First-principles data

Ag1 Cr1 O8 P2 (P$\bar{1}$)
functional: r²SCAN+U
saturation magnetization: 0.080 T
spin polarization at the Fermi level: 36 %

V4SnGeC2 (P-6m2)
functional: r2SCAN meta-GGA
saturation magnetization: 0.068 T
spin polarization at the Fermi level: 21 %

As1 N1 Sb1 Sr4 (Cmcm)
functional: r²SCAN+rVV10
saturation magnetization: 0.025 T
spin polarization at the Fermi level: -22 %

Fe3CoNi2 (Cmmm)
functional: r2SCAN meta-GGA
saturation magnetization: 2.06 T
spin polarization at the Fermi level: -64 %

C$_8$H$_{11}$ClCuN$_2$O$_3$S (P$\bar{1}$)
functional: r²SCAN+rVV10
saturation magnetization: 0.045 T

intermetallic MoNi$_8$Ir$_2$ (P$\bar{1}$)
functional: r2SCAN meta-GGA
saturation magnetization: 0.42 T
spin polarization at the Fermi level: -33 %

Na2YCdF8 (Pmmm)
functional: r2SCAN meta-GGA
saturation magnetization: 0.075 T
spin polarization at the Fermi level: -99 %

Na$_2$CrSe$_3$ (sodium chromium selenide) (C2/m)
functional: r2SCAN meta-GGA
saturation magnetization: 0.18 T
spin polarization at the Fermi level: 58 %